First-principles data

| compound | functional | remark | result |
|---|---|---|---|
| In2S3(001) on BaCO3(101) | r2SCAN+rVV10 with HSE06 band edges | - | VBM of In2S3 relative to BaCO3 0.880 eV; CBM of In2S3 relative to BaCO3 -3.45 eV |
| CsAu(110) on SrBi2O4(100) | r2SCAN+rVV10 with HSE06 band edges | - | VBM of CsAu relative to SrBi2O4 1.89 eV; CBM of CsAu relative to SrBi2O4 -0.572 eV |
| Sb2Te2Se(0001) on tetragonal ZrO2(101) | r2SCAN+rVV10 with HSE06 band edges | - | VBM of Sb2Te2Se relative to ZrO2 3.47 eV; CBM of Sb2Te2Se relative to ZrO2 -2.01 eV |
| SrMg2N2(10-11) on BeSe(110) | r2SCAN+rVV10 with HSE06 band edges | - | VBM of SrMg2N2 relative to BeSe 1.27 eV; CBM of SrMg2N2 relative to BeSe 0.877 eV |
| Cmcm KCuO2(010) on Pm-3m BaSnO3(100) | r2SCAN+rVV10 with HSE06 band edges | - | VBM of KCuO2 relative to BaSnO3 -0.475 eV; CBM of KCuO2 relative to BaSnO3 -0.116 eV |
| Ag3PS4(100) on CuNbO3(110) | r2SCAN+rVV10 with HSE06 band edges | - | VBM of Ag3PS4 relative to CuNbO3 0.248 eV; CBM of Ag3PS4 relative to CuNbO3 0.303 eV |
| MgSiAs2(110) on Ho2O2Se(0001) | r2SCAN+rVV10 with HSE06 band edges | 4f levels left out | VBM of MgSiAs2 relative to Ho2O2Se 0.579 eV; CBM of MgSiAs2 relative to Ho2O2Se -0.627 eV |
| AgInO2(01-12) on CaO(100) | r2SCAN+rVV10 with HSE06 band edges | - | VBM of AgInO2 relative to CaO 0.827 eV; CBM of AgInO2 relative to CaO -2.87 eV |
| tetragonal ZrO2(001) on Sr2B2O5(101), fit 3 | r2SCAN+rVV10 with HSE06 band edges | - | VBM of ZrO2 relative to Sr2B2O5 -2.30 eV; CBM of ZrO2 relative to Sr2B2O5 -2.78 eV |
| F-43m AlSb(111)A on P6322 BaAl2O4(0001), fit 2 | r2SCAN+rVV10 with HSE06 band edges | - | VBM of AlSb relative to BaAl2O4 4.41 eV; CBM of AlSb relative to BaAl2O4 0.328 eV |
| BaO(100) on CaZrO3(010) | r2SCAN+rVV10 with HSE06 band edges | - | VBM of BaO relative to CaZrO3 0.523 eV; CBM of BaO relative to CaZrO3 -1.88 eV |
| trigonal La2O3(0001) on MnF2(100) | r2SCAN+rVV10 with HSE06 band edges | - | VBM of La2O3 relative to MnF2 -0.600 eV; CBM of La2O3 relative to MnF2 -0.143 eV |
| SiC(100) [F-43m] on ZnGa2O4(100), fit 2 | r2SCAN+rVV10 with HSE06 band edges | - | VBM of SiC relative to ZnGa2O4 2.79 eV; CBM of SiC relative to ZnGa2O4 0.590 eV |
| BeSe(110) on TmNiSb(110) | r2SCAN+rVV10 with HSE06 band edges | 4f levels left out | VBM of BeSe relative to TmNiSb -1.55 eV; CBM of BeSe relative to TmNiSb 1.40 eV |
| InSe(0001) [P63/mmc] on BaSnO3(100) | r2SCAN+rVV10 with HSE06 band edges | - | VBM of InSe relative to BaSnO3 0.850 eV; CBM of InSe relative to BaSnO3 -0.613 eV |
| GaSb(110) on AlF3(11-20) | r2SCAN+rVV10 with HSE06 band edges | - | VBM of GaSb relative to AlF3 7.73 eV; CBM of GaSb relative to AlF3 -2.40 eV |
| BiTaO4(110) on trigonal SiO2(01-11), fit 2 | r2SCAN+rVV10 with HSE06 band edges | - | VBM of BiTaO4 relative to SiO2 0.860 eV; CBM of BiTaO4 relative to SiO2 -2.79 eV |
| RbO(011) on BaZnO2(0001), fit 3 | r2SCAN+rVV10 with HSE06 band edges | - | VBM of RbO relative to BaZnO2 1.12 eV; CBM of RbO relative to BaZnO2 0.640 eV |
| CaPdF6(11-20) on Ba2ZrO4(001) | r2SCAN+rVV10 with HSE06 band edges | - | VBM of CaPdF6 relative to Ba2ZrO4 -2.88 eV; CBM of CaPdF6 relative to Ba2ZrO4 -3.05 eV |
| CaS(100) on La2O2Te(102) | r2SCAN+rVV10 with HSE06 band edges | - | VBM of CaS relative to La2O2Te -1.39 eV; CBM of CaS relative to La2O2Te -0.609 eV |
| BaO(100) on BaSiN2(010) | r2SCAN+rVV10 with HSE06 band edges | - | VBM of BaO relative to BaSiN2 -0.834 eV; CBM of BaO relative to BaSiN2 -1.74 eV |
| Sr2Nb2O7(010) on AlP(110) | r2SCAN+rVV10 with HSE06 band edges | - | VBM of Sr2Nb2O7 relative to AlP -3.31 eV; CBM of Sr2Nb2O7 relative to AlP -1.52 eV |
| KAuO2(011) on hexagonal MoTe2(0001) | r2SCAN+rVV10 with HSE06 band edges | - | VBM of KAuO2 relative to MoTe2 -0.980 eV; CBM of KAuO2 relative to MoTe2 0.711 eV |
| rhombohedral MoS2(0001) on LaN(100) | r2SCAN+rVV10 with HSE06 band edges | - | VBM of MoS2 relative to LaN -0.560 eV; CBM of MoS2 relative to LaN 0.209 eV |